DFT results

HSE06 hybrid DFT gives the N–Nb complex (N_Se–Nb_W) in 2H-WSe2 (2H polytype, at the measured lattice, charge -1, Cs symmetry) an average N–W bond length over 2 bonds to the defect N of 1.989 Å.